Formula  Space group  Case  Method  Remark  Result
a-Al2O3-coated a-InGa3Zn2O8  -  Ga atom (bonded to 4 O at 1.85 to 1.93 Å; 2.3 Å from the defect's centre; 1.1 Å into the amorphous InGa3Zn2O8 from the interface) at an O vacancy with added 2 H (charge +4; 0.4 Å into the amorphous Al2O3 from the interface) in a stack  HSE06 ΔSCF  atoms' shifts narrowly missed their lab check; one small model of the interface; includes a wider rearrangement of the stack; an unsure alignment; the passivant doesn't stay bonded at the defect  defect-induced shift in the Ga 2p binding energy of the same atom 0.69 eV
parallel WSi2N4 bilayer with the top layer sliding from AbBcBbA BcCaCcB to AbBcBbA CaAbAaC stacking  -  vertical pressure P_z = 4 GPa, site labels in bottom-up order, uppercase anions  HSE06-D3(BJ) on r²SCAN+rVV10 geometries  not checked against measurements  change in the potential step ΔV = V(vacuum above) − V(vacuum below) -478.2 mV; 2D switchable OOP polarization (half the absolute change in dipole moment per area) 2.117 pC/m
non-crystalline In-Zn oxide of metal composition In:Zn = 1:2  -  O atom (bonded to 1 In and 3 Zn; 3.69 Å from the defect) at interstitial H (charge -1; as a hydroxyl; nearest metals Zn at 2.7 Å, In at 2.7 Å, Zn at 2.8 Å, Zn at 3.1 Å and Zn at 3.1 Å)  DFT (r2SCAN)  not checked against measurements; a learned potential made the glass; it may ionize in a larger cell; metals trap two of the electrons, and in HSE06 such forms are almost never as stable as charge +1; includes a lasting rearrangement of the glass; without the cell's charged background, about 0.2 eV higher per unit of positive charge; with the core hole its sign may differ  O 1s binding energy shift in the initial-state approximation, relative to the O mean in the pristine film -0.22 eV; defect-induced initial-state shift in the O 1s binding energy of the same atom 0.31 eV
α-cristobalite SiO2(101) with 4.9 single silanols per nm²  -  band of the Si-O stretch of OH bonded to Si (mixed with the motion of the slab's own bonds; the higher in wavenumber of 2 such; 2 modes per cell) at the reacting site after the step O-SiMe3* + HfCl4 → O-HfCl3* + SiMe3Cl (earlier: SiMe3(NMe2) binds at O-H and loses NMe2 as HNMe2), 1.6 nm² cell  r²SCAN+rVV10  such values missed their lab check in r2SCAN+rVV10; the product may have lower forms  intensity-weighted mean harmonic frequency 984 cm-1; ν̃_harm with H replaced by ²H 959 cm-1
HfZrO4  Pc  Sr on Hf's site next to Ta on Hf's site, an ordered alloy, in its lowest form at each charge  DFT (r2SCAN)  not checked against measurements  defect relaxation volume in charge state -2 at E_F = E_VBM 13.6 Å3; relaxation volume of the defect with charge -2, electron chemical potential at the CBM 9.4 Å3
[Ag(C2H2N3)(H2O)](aq) + C2H2N3⁻(aq) ⇌ [Ag(C2H2N3)2]⁻(aq) + H2O  -  ligand, in any protonation state: 1,2,4-triazole  r²SCAN-D4/SMD//B3LYP-D4 with 12 explicit outer waters  the same calculation in ωB97M-V/SMD missed its lab check; the method's mean absolute error on like measurements is 2.9 log units  log K for binding at 25 °C 6.2
wurtzite AlN  P63mc  B on Al's site next to Sc on Al's site, charge -1, spin 1/2, about C1 symmetry, nucleus: Sc with 5 N at 2.08 to 2.86 Å, part of the defect and with the most spin  DD-PBE0 on HSE06 geometries  -  atomic spin population (Voronoi partitioning) 0.342 electrons
Ti_W in freestanding 1L WS2 (2H phase, biaxial strain ε = +2%)  -  -  dielectric-dependent range-separated hybrid r²SCAN  a charge is only barely stable; such values missed their lab check  (+/0) CTL above the VBM 0.05 eV; (+/0) CTL below the CBM 2.37 eV; ε(+1/0) − E_vac -6.27 eV
bond-breaking step H2O* → OH* + hydrogen adatom on iridium (111) with a preadsorbed CH2CHCH2 density of 2.9 nm⁻²  -  slab cell with a surface area of 1.03 nm²  r²SCAN+rVV10//rev-vdW-DF2  the same calculation in rev-vdW-DF2 missed its lab check on clean surfaces' barriers; any barrier to entering the layer is left out  E_TS relative to the gas-phase reactant 0.11 eV
SiO2 layer on Si0.75Ge0.25(001) strained to match silicon in-plane  -  Si dangling bond (backed by two Si and one Ge, a centre of the Pb family) with added SH near the interface, 0.9 Å deep in Si0.75Ge0.25, measured from interface 1  hybrid DFT (HSE06)  one site in one model; the site was built around H, so may be tight; a lower structure may be missing; its depth differs with its charge; not checked against measurements  passivation reaction energy (negative if exothermic) exchanging atoms with orthorhombic S8 and H2 molecules (Fermi level at mid-gap of Si0.75Ge0.25) -1.52 eV; defect passivation reaction energy from H2S evolving 1/2 H2, exothermic negative, E_F at midgap of Si0.75Ge0.25 -1.10 eV
H transfer from adsorbed CH3CH2OH to the surface, leaving adsorbed CH2CH2OH, on Rh(111) already bearing 1.9 MeCp ligands per square nanometer  -  slab cell with a surface area of 1.57 nm²  harmonic transition-state theory on RPBE//rev-vdW-DF2  the reactant is unbound in this method, so this means little  base-10 logarithm of the forward reaction rate constant in s⁻¹ at 200 °C 2.1; base-10 logarithm of the forward reaction rate constant in s⁻¹ at 300 °C 3.9; base-10 logarithm of the forward reaction rate constant in s⁻¹ at 400 °C 5.1
SnS-type phase of monolayer SnS  -  at +4% strain along the armchair axis with the other axis held, in a form that is relaxed from a start with the two planes slid opposite ways, and the metals close together between the chalcogens, on the polar form's lattice  DFT-PBEsol  not checked against measurements  energy relative to the polar phase 332.84 meV per 4-atom cell
cubic diamond (carbon)  -  Mo_C, charge -1, spin 1/2, about D2d symmetry, nucleus: C with 4 C at 1.54 to 1.56 Å, 2.96 Å from the atom with the most spin, mean of 4 alike  hybrid DFT (HSE06)  -  principal ¹³C hyperfine coupling constant of smallest magnitude 0.96 MHz; principal ¹³C hyperfine coupling constant of intermediate magnitude 1.11 MHz; principal ¹³C hyperfine coupling constant of largest magnitude 3.33 MHz; core spin-polarisation contribution to the ¹³C Fermi contact term 0.17 MHz
amorphous InGaZnO4  -  Zn atom (neighbours O at 1.93, 2.01 and 2.06 Å; H at 1.89 Å; nearest metal In at 2.79 Å; 1.77 Å from the defect) at an O vacancy holding one H (charge 0; as H on metal; the missing O was bonded to 3 In and 1 Zn; nearest metals Zn at 1.8 Å, In at 1.9 Å, In at 2.3 Å, In at 2.3 Å and Ga at 3.5 Å)  DFT (r2SCAN)  a learned potential made the glass; it may ionize in a larger cell; this form is never the stable one in HSE06  local s spin magnetization inside the PAW sphere 0.023 electrons; l = 1 projected spin population in the atom's PAW augmentation sphere 0.019 electrons; local d spin magnetization in the PAW sphere 0.013 electrons
Y,Si-codoped polar orthorhombic (Pca2_1) ZrO2 with Y on 12.5% and Si on 6.25% of the cation sites and compensating vacancies on 3.12% of the O sites  -  σ = 0, single SQS configuration, Zr26Y4Si2O62  r²SCAN+rVV10  -  ⟨ε^S⟩, static relative permittivity 30.4; clamped static relative permittivity along a (long axis) 21.9; constant-strain static dielectric constant, b-axis component 26.8; static relative permittivity ε_r along the polar c-axis at constant strain 42.7
zinc-blende indium monophosphide  F-43m, No. 216  (C_P + P_In) complex, charge -1, C3v symmetry, local vibrational mode: the 4th highest of 6, in a phonon gap  DFT (r2SCAN)  -  mode kinetic energy fraction on the defect P 0.26; mode kinetic energy fraction on the largest contributor of the 3 P neighbors 2.69 Å from the defect's P 0.16; 2nd largest fractional contribution to the kinetic energy of the mode among the 3 phosphorus atoms 2.69 Å from the defect's phosphorus atom 0.15; fraction of the mode's kinetic energy on one P atom 2.69 Å from the defect P (3rd largest among 3 such atoms) 0.15; mode kinetic energy fraction on the defect C 0.05; highest single-atom kinetic energy fraction of the mode among 3 In neighbors at 2.34 Å from the defect C atom 0.03